Task: estimate the transition-state theory on rev-vdW-DF2//r2SCAN+rVV10 result for the reaction [C2F3O2]* + MoCl5 → Cl* + [C2F3O2]MoCl4 at a full inhibitor layer of CF3COOH (bound by CF3COOH + OH* → C2O2F3* + H2O; 3.4 per nm²), less one molecule per cell, on a-SiO$_{2}$ (4.1 OH/nm²) (supercell area 1.45 nm², p$_{gas}$ = 10 Pa) (remark: not checked against measurements; one patch of a glass that a learned potential made; the slab has a lower form; with estimated vibrations).
Answer: log10(r$_{net}$ / s⁻¹) per site at 250 °C, competing reactions neglected -13.6, log10(r$_{net}$ / s⁻¹) per site at 400 °C, competing reactions neglected -10.8 and log10(r$_{net}$ / s⁻¹) per site at 550 °C, competing reactions neglected -9.0